Sr$_{2}$Eu(PO$_{4}$)$_{2}$ (R$\bar{3}$m, no. 166) by HSE06, on the structure from r²SCAN+rVV10 => ion-clamped dielectric constant 3.03